First-principles data

crystal  space group  method  per-atom electron population of the occupied Y(4d) states  DOS-weighted average of E − E_VBM over occupied Y 4d states [eV]  per-atom electron population of the occupied Ru(4d) states  DOS-weighted average of E − E_VBM over occupied Ru 4d states [eV]  per-atom electron population of the occupied O(2p) states  DOS-weighted average of E − E_VBM over occupied O 2p states [eV]
Sr2YRuO6  Fm-3m  r2SCAN  1.4  -3.35  5.5  -4.46  5.0  -2.77